DFT results

[PBEsol] Na3MgPd2Hg4 [P4/mbm, tetragonal], wavelength: 633, thickness: 10: plasma energy (minimum over polarisation directions) = 3.78 eV, intermediate-to-maximum principal plasma frequency ratio = 0.81, reflectivity at 633 nm = 70 %, localised surface plasmon Q factor (−ε_1/ε_2) for 633 nm light = 0.89, perceptual lightness L* = 86, redness (a*) = 0.00
[r2SCAN] SrCu2Ga [R-3m], wavelength: 497, thickness: 10: plasma energy (minimum over polarisation directions) = 2.47 eV, intermediate-to-maximum principal plasma frequency ratio = 1, transparency bandwidth above the lowest plasmon energy = 0.00 eV, reflectivity at 497 nm = 53 %, localised surface plasmon Q factor (−ε_1/ε_2) for 497 nm light = 0.64, perceptual lightness L* = 81
[r2SCAN] SrYS2 [R-3m, rhombohedral]: plasma energy (minimum over polarisation directions) = 3.93 eV, solar absorptance α_s (flat surface) = 47 %, localised surface plasmon Q factor (−ε_1/ε_2) for 633 nm light = 1.06, reflectivity at 633 nm = 52 %, visible light transmittance of a film 10 nm thick = 90 %, polarization contrast in reflectance at 633 nm = 22 points
[r2SCAN+rVV10] NaAl5Ge [P4/nmm, tetragonal], wavelength: 633, thickness: 10: plasma energy (minimum over polarisation directions) = 1.00 eV, intermediate-to-maximum principal plasma frequency ratio = 1, reflectivity at 633 nm = 67 %, localised surface plasmon Q factor (−ε_1/ε_2) for 633 nm light = 0.00, perceptual lightness L* = 88, redness (a*) = -1
[PBEsol] ZrCuP [Pnma], wavelength: 633, thickness: 10: plasma energy (minimum over polarisation directions) = 2.36 eV, intermediate-to-maximum principal plasma frequency ratio = 0.89, reflectivity at 633 nm = 51 %, localised surface plasmon Q factor (−ε_1/ε_2) for 633 nm light = 0.00, perceptual lightness L* = 75, redness (a*) = 1
[r2SCAN] YbRhH3 [Pm-3m, cubic], wavelength: 633, thickness: 10: plasma energy (minimum over polarisation directions) = 4.23 eV, intermediate-to-maximum principal plasma frequency ratio = 1, transparency bandwidth above the lowest plasmon energy = 0.00 eV, reflectivity at 633 nm = 81 %, localised surface plasmon Q factor (−ε_1/ε_2) for 633 nm light = 3.02, perceptual lightness L* = 81
[PBEsol] SrCd4 [I4/mmm], wavelength: 300, thickness: 10: plasma energy (minimum over polarisation directions) = 6.13 eV, intermediate-to-maximum principal plasma frequency ratio = 1, reflectivity at 300 nm = 59 %, localised surface plasmon Q factor (−ε_1/ε_2) for 300 nm light = 1.07, perceptual lightness L* = 82, redness (a*) = 14
[PBE] CaCrC2 [P6_3/mmc, hexagonal], wavelength: 633, thickness: 10: plasma energy (minimum over polarisation directions) = 0.86 eV, reflectivity at 633 nm = 43 %, localised surface plasmon Q factor (−ε_1/ε_2) for 633 nm light = 0.00, perceptual lightness L* = 68, redness (a*) = 3, b* value = 10